When the reaction MoCl5 → MoCl4* + Cl* on fluorine-functionalized amorphous HfO<sub>2</sub> at a coverage of 6.7 F/nm² (in-plane cell area 1.19 nm²) is calculated with r2SCAN+rVV10 (remark: one patch of a glass that a learned potential made; the slab has a lower form), the transition-state Bader charge of the reacting O atom is -0.98 e, the transition-state Bader charge of the reacting Hf atom is 2.72 e, the transition-state Bader charge of the reacting Mo atom is 2.22 e and the transition-state Bader charge of the reacting Cl atom is -0.67 e.
We ran r2SCAN+rVV10 on the reaction O-[C3H9Si]* + Co(iPr-amd)2 → O-Co(iPr-amd)* + [C3H9Si]iPr-amd (Co(iPr-amd)2 = bis(N,N'-diisopropylacetamidinato)cobalt) at a full inhibitor layer of (dimethylamino)trimethylsilane (bound by SiMe3(NMe2) + H* → SiC3H9* + C2H7N; 2.8 per nm²), less one molecule per cell, on a-SiO<sub>2</sub> with a surface OH coverage of 4.1 per nm² (in-plane cell area 1.45 nm²) (remark: an unconfirmed saddle; one patch of a glass that a learned potential made; the slab has a lower form) and found that its transition-state Bader charge of the reacting O atom is -1.62 e, its transition-state Bader charge of the reacting Si atom is 2.98 e, its transition-state Bader charge of the reacting Co atom is 1.23 e and its transition-state Bader charge of the reacting N atom is -1.30 e.